Calculated properties

crystal & symmetry & case & functional & remark & result \\
\hline
MgPd₂Ag & Fm-3m & - & LDA & - & electronic density of states near the Fermi level (within about 0.2 eV) 0.183 states/eV per atom; Fermi velocity averaged over the Fermi surface 9.807 10⁵ m/s \\
NiSn₈ & P-62m & - & PBEsol+DMFT & - & calculated bandgap 0.0 eV \\
Ca₆HfS₈ & Fm-3m & uniaxial strain ∥ [111]: +3%, transverse dimensions constant & r2SCAN & - & conduction-band effective mass 0.60 m₀ \\
La2AgAs2O & C2/m & +0.8% uniaxial strain along [001] & PBEsol & - & E(ε) − E(0) 0.199 meV/atom; longitudinal stress in uniaxial tension (+) or compression (−) 0.403 GPa \\
ilmenite-type calcium tin oxide & - & - & PBEsol & doubtful & mh* (harmonic average over directions) 2.167 m₀ \\
Zn2OS & I-42d & - & HSE06 & - & calculated direct gap Eg,dir 2.561 eV \\
ZrAuGa & P-6m2 & - & r2SCAN & - & E_f -0.7 eV atom⁻¹ \\
beta-PbO & Pbcm & +1.2% biaxial strain in the (100) plane & revTPSS & doubtful & mh* (harmonic average over directions) 2.113 m₀ \\
Ca2BiI & P4/mmm & - & PBEsol & - & cell volume per atom 33 Å³/atom \\
Fe5Si & P-3m1 & +1% biaxial strain in the (0001) plane, other dimensions held & r2SCAN+rVV10 & doubtful & E(ε) − E(0) 2.724 meV/atom; mean in-plane stress (negative in compression) 3.930 GPa \\
Au₂Cu₃NiGa₂ & Amm2 & - & MACE-MPA-0 (machine-learned potential) & without LO-TO splitting & highest phonon wavenumber at q = 0 (without LO–TO splitting) 200 cm-1 \\
Mn₃Co₄Pb & P4/mmm & cell parameters taken from Mn₃Co₄Ge & r2SCAN & - & net magnetization 1.6 μ_B/atom \\